Computed values

[r²SCAN] rhombohedral Ga13CN (R3m, no. 160) (remark: doubtful: the cell and its end members may not have kept one structure): mixing energy relative to Ga13C2 and Ga13N2 in the R-3m structure = -17.28 meV/atom